DFT results

ordered InAs0.25Sb0.75 (P-1), sulfur replacing arsenic (S_As), substituted fraction x = 1/4 by GAM → density of states N(E) averaged over approximately EF ± 0.4 eV 0.531 states/eV per atom
Fe7GaAl4 (P-3m1), (10-10) facet, film 3.5 angstroms in thickness by DFT-r2SCAN → density of states N(E) averaged over approximately EF ± 0.2 eV 0.561 states/eV per atom, spin polarization P close to the Fermi level -27.79 %, maximum spin magnetic moment on a single atom 2.816 μ_B